| formula | space group | functional | remark | result | measured |
|---|---|---|---|---|---|
| NiMoO(PO4) | C2/c | r2SCAN | - | density ρ 4.81 g/cm³; ΔE vs. competing phases 82 meV/atom; E_coh per atom 5.39 eV/atom | - |
| perovskite sodium antimonate | Pnma | HSE06 | - | calculated E_g 3.14 eV | NaSbO3 (ilmenite, R-3): band gap 3.6 eV |
| Gd₂Cu₁₀P₇ | R-3m | r2SCAN | the magnetic order is undecided | maximum atomic magnetic moment μ_max 7.03 μ_B; magnetization 0.00 T; magnitude of the spin polarisation P at the Fermi energy 0.0 %; magnetic energy difference ΔE = E_other − E_FM (lowest-energy other order) -1 meV per magnetic atom | - |
| NaTl3Mo2O8 | P-3m1 | r2SCAN | - | density ρ 6.39 g/cm³; ΔE vs. competing phases -1 meV/atom; E_coh per atom 4.77 eV/atom | - |